Calculations on Zn(C2H5)2 on the (111) surface of rhodium precovered with 6.0 chlorine atoms per nm² (periodic surface cell of 1.01 square nanometres) with RPBE//rev-vdW-DF2 (remark: the same calculation in rev-vdW-DF2 missed its lab check on clean surfaces) yield an Ead (negative = bound) of 0.50 eV.